Computed values

Within DFT (r2SCAN), La5Cu2Sn (I4/mcm) is found to have an occupation n_5d per La atom of 2.3, a DOS-weighted average of E − E$_{F}$ over occupied La 5d states of -1.44 eV, an occupation n_4f per La atom of 0.1, a DOS-weighted average of E − E$_{F}$ over occupied La 4f states of -1.15 eV, an occupation n_3d per Cu atom of 9.7 and a DOS-weighted average of E − E$_{F}$ over occupied Cu 3d states of -3.18 eV.